formula, symmetry, case, functional, remark, result, lab value
LiFeP, P4/nmm, "(100) surface, 5.5 Å film", rSCAN, doubtful, "near-Fermi-level density of states (DOS, window half-width ≈ 0.2 eV) 0.725 states/eV per atom", -
SnSiO4, P-421m, "(001) surface, 11.9 Å film", PBE+D3, -, workfunction 5.07 eV, -
hcp Ag, "P63/mmc, No. 194", "(0001) face, 9.6 Å film", DFT (LDA), doubtful: it includes the strain energy of another functional's geometry, specific surface energy 1.13 J/m², Ag (Fm-3m): mean surface energy = 1.13 J/m² (solid-vapor)
MgZn3O4, "Amm2, No. 38", "Ga_Zn (site 1 of 2), 1 in 12", DFT-PBE, -, energy of substitution -0.24 eV, -
InGaSeTe, "R3m, No. 160", "nanosheet, 2 layers", SCAN, doubtful, electron affinity (EA) 4.90 eV, -
Au3In, -, "(100) film, about 7 Å thick, with Cd for the outermost Au", DFT-r2SCAN, -, workfunction 4.04 eV, -
TiTaSi2, P-6m2, "neutral Si vacancy, 36-atom cell, from the pure elements", PET-MAD-S 1.6 (machine-learned potential), -, formation enthalpy 0.90 eV, -
AlSb, -, "(110) face, 17.4 Å film", PBE+D3(BJ), -, calculated bandgap 0.66 eV, "bulk AlSb (F-43m): band gap = 1.63 eV (300 K, bulk)"
PtNi2Cu2Al5, "P3m1, No. 156", "(11-20) face, 6.0 Å film", DFT (LDA), -, "near-Fermi-level density of states (DOS, window half-width ≈ 0.2 eV) 0.461 states/eV per atom", -
Cs2O, Pnnm, "(001) surface, 8.4 Å film", DFT-PBEsol, -, electron affinity (EA) 1.29 eV, Cs2O (R-3m): electron affinity = 0.6 eV
TaSnS2, "P63/mmc, No. 194", "(11-20) face, 4.9 Å film", MACE-MPA-0 (machine-learned potential), -, specific surface energy 1.05 J/m², -
SbAs, "R3m, No. 160", "(11-20) face, 8.1 Å film", DFT-PBE, doubtful: it includes the strain energy of another functional's geometry, specific surface energy 0.31 J/m², -
fcc Ti, -, "(110) face, 10.0 Å film", DFT-PBEsol, -, "near-Fermi-level density of states (DOS, window half-width ≈ 0.2 eV) 1.636 states/eV per atom", -
Hf3ZrCN3, "Pmm2, No. 25", "neutral Va_Zr, 32-atom cell", DFT-PBEsol, -, mean outward NN displacement Δr around the defect 0.048 Å; maximum change in position of a host atom 0.069 Å, -
chalcopyrite ZnSiAs2, I-42d, "neutral Li interstitial, 32-atom cell, from the pure elements", PBEsol+D3(BJ), doubtful: it includes the strain energy of another functional's geometry, formation enthalpy 0.32 eV, -
orthorhombic Ni2Ge, -, -, DFT-PBE, -, "near-Fermi-level density of states (DOS, window half-width ≈ 0.4 eV) 0.491 states/eV per atom", -